First-principles data

DFT-r2SCAN predicts that InY$_2$CaN (space group P4/mmm) has a D(E) averaged from about 0.2 eV below to about 0.2 eV above E$_F$ of 0.129 states/eV per atom.
DFT-r2SCAN predicts that InSr$_2$Ba (space group I4/mmm) has a D(E) averaged from about 0.2 eV below to about 0.2 eV above E$_F$ of 0.817 states/eV per atom.
DFT-HSE06 gives Nb$_2$Si (space group P6$_3$/mmc) a D(E) averaged from about 0.2 eV below to about 0.2 eV above E$_F$ of 0.650 states/eV per atom.
PBEsol+SOC predicts that AlPdRh$_2$ (space group P4/mmm) has a D(E) averaged from about 0.2 eV below to about 0.2 eV above E$_F$ of 0.781 states/eV per atom.